Calculated properties

An O atom (bonded to 1 In and 2 Ga; to 2 Ga and 1 Zn without the defect; 3.87 Å from the defect) at interstitial H (charge -1; as a hydroxyl; nearest metals Zn at 2.2 Å, Ga at 2.4 Å, Ga at 2.6 Å, In at 2.7 Å and Ga at 3.1 Å) in am-InGaZnO4 was studied in r2SCAN meta-GGA (remark: not checked against measurements; a learned potential made the glass; the structure isn't a minimum in HSE06; metals trap two of the electrons, and in HSE06 such forms are almost never as stable as charge +1; includes a lasting rearrangement of the glass; without the cell's charged background, about 0.2 eV higher per unit of positive charge; with the core hole its sign may differ), where its initial-state O 1s core-level binding energy shift relative to the O average in the defect-free film equals 0.13 eV and its initial-state contribution to the O 1s binding energy shift, referenced to the same atom with no defect present equals -0.47 eV.